Simulation summary

Crystal, Space group, System, Functional, Remark, Result
AlNbC2, R-3m, -, PBE, -, (ρλ)_avg over directions 16.19 10⁻¹⁶ Ω m²; basal-plane resistivity scaling figure of merit (ρ0λ) 15.57 10⁻¹⁶ Ω m²; ρ0λ along c 17.60 10⁻¹⁶ Ω m²; isotropic Poisson ratio (VRH) 0.273; isotropic aggregate VP 8.515 km s⁻¹; isotropic aggregate VS 4.759 km s⁻¹
PtCuAl, "P3m1, no. 156", -, PBEsol, -, (ρλ)_avg over directions 8.168 10⁻¹⁶ Ω m²; basal-plane resistivity scaling figure of merit (ρ0λ) 8.436 10⁻¹⁶ Ω m²; ρ0λ along c 7.681 10⁻¹⁶ Ω m²; isotropic Poisson ratio (VRH) 0.343; isotropic aggregate VP 4.674 km s⁻¹; isotropic aggregate VS 2.285 km s⁻¹
BaPtCd, "P-6m2, no. 187", -, PBEsol, -, (ρλ)_avg over directions 24.62 10⁻¹⁶ Ω m²; basal-plane resistivity scaling figure of merit (ρ0λ) 20.87 10⁻¹⁶ Ω m²; isotropic Poisson ratio (VRH) 0.418
Co2CuAl2, "R3m, no. 160", -, PBEsol, -, (ρλ)_avg over directions 9.332 10⁻¹⁶ Ω m²; basal-plane resistivity scaling figure of merit (ρ0λ) 8.398 10⁻¹⁶ Ω m²; ρ0λ along c 12.01 10⁻¹⁶ Ω m²
AgSn3, "P-6m2, no. 187", -, PBE, -, (ρλ)_avg over directions 10.01 10⁻¹⁶ Ω m²; basal-plane resistivity scaling figure of merit (ρ0λ) 8.935 10⁻¹⁶ Ω m²; ρ0λ along c 13.19 10⁻¹⁶ Ω m²; isotropic Poisson ratio (VRH) 0.418; isotropic aggregate VP 2.867 km s⁻¹; isotropic aggregate VS 1.077 km s⁻¹
BaMn2P2, "I4/mmm, no. 139", -, PBEsol, -, (ρλ)_avg over directions 19.65 10⁻¹⁶ Ω m²; basal-plane resistivity scaling figure of merit (ρ0λ) 15.53 10⁻¹⁶ Ω m²; ρ0λ along c 41.80 10⁻¹⁶ Ω m²
CuAg2Sn, "Fm-3m, no. 225", -, PBE, -, (ρλ)_avg over directions 13.21 10⁻¹⁶ Ω m²
B2 YRh, Pm-3m, -, PBEsol, -, (ρλ)_avg over directions 14.41 10⁻¹⁶ Ω m²; isotropic Poisson ratio (VRH) 0.358; isotropic aggregate VP 4.574 km s⁻¹; isotropic aggregate VS 2.149 km s⁻¹; elastic Debye temperature θD 267.9 K
Fe2CoNi, "P4/mmm, no. 123", -, PBE, -, (ρλ)_avg over directions 6.899 10⁻¹⁶ Ω m²; basal-plane resistivity scaling figure of merit (ρ0λ) 7.327 10⁻¹⁶ Ω m²; ρ0λ along c 6.176 10⁻¹⁶ Ω m²
NiCuAl2, P4/mmm, -, PBEsol, -, (ρλ)_avg over directions 10.83 10⁻¹⁶ Ω m²; basal-plane resistivity scaling figure of merit (ρ0λ) 10.01 10⁻¹⁶ Ω m²; ρ0λ along c 12.94 10⁻¹⁶ Ω m²; isotropic Poisson ratio (VRH) 0.302; isotropic aggregate VP 6.401 km s⁻¹; isotropic aggregate VS 3.411 km s⁻¹
LaCo2As2, "I4/mmm, no. 139", at the lattice parameters of LaPd2As2, PBE, -, (ρλ)_avg over directions 17.00 10⁻¹⁶ Ω m²; basal-plane resistivity scaling figure of merit (ρ0λ) 19.42 10⁻¹⁶ Ω m²; ρ0λ along c 13.61 10⁻¹⁶ Ω m²
TaNbRu2, P4/mmm, -, PBE, -, (ρλ)_avg over directions 7.811 10⁻¹⁶ Ω m²; basal-plane resistivity scaling figure of merit (ρ0λ) 7.998 10⁻¹⁶ Ω m²; ρ0λ along c 7.461 10⁻¹⁶ Ω m²; isotropic Poisson ratio (VRH) 0.341; isotropic aggregate VP 5.311 km s⁻¹; isotropic aggregate VS 2.608 km s⁻¹
B2 MgAu, Pm-3m, -, PW91, -, (ρλ)_avg over directions 8.823 10⁻¹⁶ Ω m²; isotropic Poisson ratio (VRH) 0.316
TiNbB2, P4/mmm, on the lattice of TiNbC2, PBE, -, (ρλ)_avg over directions 8.669 10⁻¹⁶ Ω m²; basal-plane resistivity scaling figure of merit (ρ0λ) 8.773 10⁻¹⁶ Ω m²; ρ0λ along c 8.469 10⁻¹⁶ Ω m²; isotropic Poisson ratio (VRH) 0.281; isotropic aggregate VP 9.015 km s⁻¹; isotropic aggregate VS 4.976 km s⁻¹
LaMn2Si2, "I4/mmm, no. 139", -, PBE, -, (ρλ)_avg over directions 17.44 10⁻¹⁶ Ω m²; basal-plane resistivity scaling figure of merit (ρ0λ) 24.30 10⁻¹⁶ Ω m²; ρ0λ along c 11.15 10⁻¹⁶ Ω m²
MgAgCd2, "Fm-3m, no. 225", -, PBE, -, (ρλ)_avg over directions 10.72 10⁻¹⁶ Ω m²
Pt2IrIn, P4/mmm, -, PBEsol, -, (ρλ)_avg over directions 8.356 10⁻¹⁶ Ω m²; basal-plane resistivity scaling figure of merit (ρ0λ) 7.909 10⁻¹⁶ Ω m²; ρ0λ along c 9.421 10⁻¹⁶ Ω m²; isotropic Poisson ratio (VRH) 0.328; isotropic aggregate VP 4.504 km s⁻¹; isotropic aggregate VS 2.278 km s⁻¹
PdNi2, "Immm, no. 71", -, PBE, doubtful, (ρλ)_avg over directions 4.852 10⁻¹⁶ Ω m²
CaFe2As2, I4/mmm, on the lattice of CaPd2As2, PBEsol, -, (ρλ)_avg over directions 16.43 10⁻¹⁶ Ω m²; basal-plane resistivity scaling figure of merit (ρ0λ) 13.20 10⁻¹⁶ Ω m²; ρ0λ along c 32.14 10⁻¹⁶ Ω m²
YPb3, Pm-3m, -, PBEsol, -, (ρλ)_avg over directions 10.09 10⁻¹⁶ Ω m²; isotropic Poisson ratio (VRH) 0.395; isotropic aggregate VP 2.634 km s⁻¹; isotropic aggregate VS 1.099 km s⁻¹; elastic Debye temperature θD 122.2 K
VWS3Se, "P3m1, no. 156", -, PBE+D3(BJ), -, (ρλ)_avg over directions 45.68 10⁻¹⁶ Ω m²; basal-plane resistivity scaling figure of merit (ρ0λ) 34.69 10⁻¹⁶ Ω m²; ρ0λ along c 124.8 10⁻¹⁶ Ω m²
Fe3Mn, "Pm-3m, no. 221", -, PBEsol, "doubtful: the cells may be in different spin or electronic states, so their differences needn't come from the stated change", (ρλ)_avg over directions 3.996 10⁻¹⁶ Ω m²
Co3B, "P-3m1, no. 164", -, PBE, -, (ρλ)_avg over directions 6.094 10⁻¹⁶ Ω m²; basal-plane resistivity scaling figure of merit (ρ0λ) 5.652 10⁻¹⁶ Ω m²; ρ0λ along c 7.226 10⁻¹⁶ Ω m²
TaAs2, "I4/mmm, no. 139", -, PBEsol, -, (ρλ)_avg over directions 7.531 10⁻¹⁶ Ω m²; basal-plane resistivity scaling figure of merit (ρ0λ) 7.487 10⁻¹⁶ Ω m²; ρ0λ along c 7.622 10⁻¹⁶ Ω m²; isotropic Poisson ratio (VRH) 0.259; isotropic aggregate VP 5.024 km s⁻¹; isotropic aggregate VS 2.867 km s⁻¹
TiCuAl2, "P4/mmm, no. 123", at the lattice parameters of CoCuAl2, PBEsol, -, (ρλ)_avg over directions 10.37 10⁻¹⁶ Ω m²; basal-plane resistivity scaling figure of merit (ρ0λ) 13.40 10⁻¹⁶ Ω m²; ρ0λ along c 7.147 10⁻¹⁶ Ω m²; isotropic Poisson ratio (VRH) 0.327; isotropic aggregate VP 7.869 km s⁻¹; isotropic aggregate VS 3.989 km s⁻¹
IrRu2Co, "P-6m2, no. 187", -, PBEsol, -, (ρλ)_avg over directions 5.606 10⁻¹⁶ Ω m²; basal-plane resistivity scaling figure of merit (ρ0λ) 5.199 10⁻¹⁶ Ω m²; ρ0λ along c 6.644 10⁻¹⁶ Ω m²
CaCo2P2, "I4/mmm, no. 139", -, PBE, -, (ρλ)_avg over directions 13.46 10⁻¹⁶ Ω m²; basal-plane resistivity scaling figure of merit (ρ0λ) 14.61 10⁻¹⁶ Ω m²; ρ0λ along c 11.62 10⁻¹⁶ Ω m²
VAu4, "I4/m, no. 87", -, PBE, not the ground state, (ρλ)_avg over directions 15.70 10⁻¹⁶ Ω m²; basal-plane resistivity scaling figure of merit (ρ0λ) 16.27 10⁻¹⁶ Ω m²; ρ0λ along c 14.67 10⁻¹⁶ Ω m²
ZrWSi, P3m1, -, PBE, -, (ρλ)_avg over directions 15.43 10⁻¹⁶ Ω m²; basal-plane resistivity scaling figure of merit (ρ0λ) 12.74 10⁻¹⁶ Ω m²; isotropic Poisson ratio (VRH) 0.388; isotropic aggregate VP 4.615 km s⁻¹; isotropic aggregate VS 1.976 km s⁻¹; elastic Debye temperature θD 252.4 K
IrCo2Ni, "R-3m, no. 166", -, PBE, not the ground state, (ρλ)_avg over directions 5.722 10⁻¹⁶ Ω m²; basal-plane resistivity scaling figure of merit (ρ0λ) 5.185 10⁻¹⁶ Ω m²; ρ0λ along c 7.217 10⁻¹⁶ Ω m²
CrAu4, "I4/m, no. 87", -, PBE, -, (ρλ)_avg over directions 10.97 10⁻¹⁶ Ω m²; basal-plane resistivity scaling figure of merit (ρ0λ) 10.90 10⁻¹⁶ Ω m²; ρ0λ along c 11.11 10⁻¹⁶ Ω m²
Co2AgCu, P-6m2, on the lattice of Co2AgAl, PBE, -, (ρλ)_avg over directions 7.683 10⁻¹⁶ Ω m²; basal-plane resistivity scaling figure of merit (ρ0λ) 6.367 10⁻¹⁶ Ω m²; ρ0λ along c 13.09 10⁻¹⁶ Ω m²